- Co3Ni3Si4 [Pmm2]: HSE06 near-Fermi-level density of states (DOS, window half-width ≈ 0.4 eV) 0.241 states/eV per atom, degree of spin polarisation around EF -3.53 %, highest spin moment of any atom 1.763 μ_B
- rhombohedral Ti₃Ni₄ [R3̄, #148]: LDA near-Fermi-level density of states (DOS, window half-width ≈ 0.4 eV) 0.900 states/eV per atom
- Li2MgIrO4 [P2/m]: r2SCAN near-Fermi-level density of states (DOS, window half-width ≈ 0.4 eV) 0.315 states/eV per atom, degree of spin polarisation around EF -67.83 %, highest spin moment of any atom 0.623 μ_B
- trigonal SrPt₂Si [P3₂12, #153]: mBEEF near-Fermi-level density of states (DOS, window half-width ≈ 0.4 eV) 0.359 states/eV per atom
- tetragonal PtPb₂ [I4/mcm, #140], As-for-Pb substitution, 1 in 16: HSE06 near-Fermi-level density of states (DOS, window half-width ≈ 0.4 eV) 0.413 states/eV per atom
- monoclinic SnGe₆Si [Cm, #8], neutral Si-site vacancy (next to 4 Ge), 48-atom cell: r2SCAN (remark: doubtful: a label or description may not fit the structure that was computed) near-Fermi-level density of states (DOS, window half-width ≈ 0.4 eV) 0.126 states/eV per atom
- tetragonal IrO₂ (iridium dioxide) [P4₂/mnm, #136], Ru-for-Ir substitution, 1 in 8: LDA near-Fermi-level density of states (DOS, window half-width ≈ 0.4 eV) 0.481 states/eV per atom
- tetragonal CaPt₄Si₂ [P4₂/mnm, #136], Na-for-Ca substitution, 1 in 4: r2SCAN near-Fermi-level density of states (DOS, window half-width ≈ 0.4 eV) 0.386 states/eV per atom
- tetragonal ZrS (zirconium monosulfide) [P4/nmm, #129], Ir-for-Zr substitution, 1 in 16: r2SCAN+SOC (remark: doubtful: the cells may differ in a second way, such as a distortion that only some of them made, so their differences needn't come from the stated change) near-Fermi-level density of states (DOS, window half-width ≈ 0.4 eV) 0.484 states/eV per atom
- triclinic Sn₆GeSi₃ [P1, #1]: HSE06 near-Fermi-level density of states (DOS, window half-width ≈ 0.4 eV) 0.091 states/eV per atom
- NbIr [P4/mmm], Rh substituting for Nb, 6.25% Rh: HSE06 near-Fermi-level density of states (DOS, window half-width ≈ 0.4 eV) 0.529 states/eV per atom
- TiTa2C2 [C2/c], O substituting for C, 1 in 12: r2SCAN+D3(BJ)-ATM near-Fermi-level density of states (DOS, window half-width ≈ 0.4 eV) 0.464 states/eV per atom
- monoclinic Bi₅S₇ [C2/m, #12], neutral S-site vacancy (site 2 of 4), 36-atom cell: r2SCAN+SOC near-Fermi-level density of states (DOS, window half-width ≈ 0.4 eV) 0.122 states/eV per atom
- Sr2CuO3 [Immm], C substituting for O (next to 2 Cu), 16.7% C: PBEsol near-Fermi-level density of states (DOS, window half-width ≈ 0.4 eV) 0.381 states/eV per atom
- orthorhombic Sc₄AsBi₃ [Cmmm, #65]: r2SCAN near-Fermi-level density of states (DOS, window half-width ≈ 0.4 eV) 0.198 states/eV per atom
- A15 triniobium tin, Sr-for-Nb substitution, 1 in 24: PBEsol near-Fermi-level density of states (DOS, window half-width ≈ 0.4 eV) 1.064 states/eV per atom